Calculations on the recoil ejection of GeBr from the surface of bromine-modified germanium (100) (starting surface: clean, p(2×2) asymmetric dimers, amount added: 1.6 atoms/nm²) (6.775 eV of recoil energy imparted along the outward normal to the entire GeBr moiety, attached via 3 Ge–Ge bonds with its Ge lying 2.18 Å beneath the topmost atom, 1.28 nm² simulation cell, 0 K, single run) with r²SCAN molecular dynamics yield a force pulling the GeBr back (at 214.81 fs) of 0.61 eV/Å and a force pulling the GeBr back (at 286.25 fs) of 0.27 eV/Å.